Q: What does r2SCAN with half a core hole give for an O atom (neighbours Ga at 1.93 Å (which has 4 O), Ga at 1.96 Å (4 O), Ga at 1.97 Å (4 O), Ga at 2.13 Å (5 O); 2.21 Å from the defect) at an O vacancy (charge +2; the missing O was bonded to 2 Ga and 1 Zn; nearest metals Ga at 1.8 Å, Zn at 2.0 Å, Ga at 2.1 Å, Ga at 3.3 Å and Ga at 3.7 Å) in low-density a-InGaZnO4 (ρ = 5.53 g/cm³) (1 eV broadening, energy scale calibrated to ZnO's measured peak) (remark: such values missed their lab check; a learned potential made the glass)?
A: The onset energy of the oxygen K-edge NEXAFS spectrum at the 0.25 Mb level is 533.23 eV, the center of mass of the O K-edge XAS spectrum between 528 and 548 eV is 539.07 eV and the position of the only O K-edge absorption peak is 535.8 eV.